First-principles data

- CaBiH in #129: DFT-r2SCAN E_form -0.59 eV/atom
- BaCrS2Br in #123: r2SCAN+rVV10 E_form -1.53 eV/atom
- Ba(NO2)Cl in #59: r2SCAN+rVV10 E_form -1.72 eV/atom
- KPt2N in #123: DFT-r2SCAN E_form 0.09 eV/atom
- Ti2Os3Si in #164: DFT-r2SCAN E_form -0.74 eV/atom
- Nb2PTe2 in P-3m1: r2SCAN+rVV10 E_form -0.74 eV/atom
- KBa in #164: DFT-r2SCAN E_form 0.01 eV/atom
- CsBiF4 in Cmc21: rev-vdW-DF2 E_form -2.65 eV/atom
- ZnWO2Cl4 in #119: optB86b-vdW E_form -1.58 eV/atom
- LiTi2Si2 in #71: DFT-PBE E_form -0.54 eV/atom
- Li2HgI4 in I-4: DFT-HSE06 E_form -0.96 eV/atom
- Pb2NbW2O8 in #47: DFT-r2SCAN E_form -1.87 eV/atom
- AlVO4 (aluminum vanadate) in #63: r2SCAN+rVV10 E_form -2.88 eV/atom
- CrF3 (chromium(III) fluoride) in #167: r2SCAN+U E_form -3.04 eV/atom [measured: formation enthalpy = -3.0031 eV/atom (hexagonal, 298 K)]
- LuNiB4 in Cmmm: DFT-r2SCAN E_form -0.59 eV/atom
- Co2Rh2CuB2 in #65: DFT-r2SCAN E_form -0.09 eV/atom